Calculated properties

[a mean-field microkinetic model on r2SCAN+rVV10//rev-vdW-DF2 (worse than guessing on published processes)] thermal ALD of Pt on Pt(111) from Pt(MeCp)(CH3)3, then H2O2, doses: 10 Pa for 2 s then 100 Pa for 10 s, with 5 s purges (remark: this model missed its lab check; the model has no sink for the precursor's carbon, so any that stays limits growth; no sign that the precursor is stable; saturation is unsure, as dense layers rebuild the surface): highest temperature of the ALD window, scanned from 50 to 400 °C = 400 °C
[a mean-field microkinetic model on rev-vdW-DF2 (worse than guessing on published processes)] thermal atomic layer deposition of MoSi2 from MoF5 followed by Si3H8 on the Mo/Si-terminated (110) surface of tetragonal MoSi2, doses: 10 Pa for 2 s then 100 Pa for 10 s, with 5 s purges (remark: this model missed its lab check; growth from the precursor alone may be false; some by-products' volatility is assumed; by-products leave only because the model's crowding weakens their binding; a dose's limit may be the assumed depth at some temperatures): highest temperature of the ALD window, scanned from 50 to 400 °C = 400 °C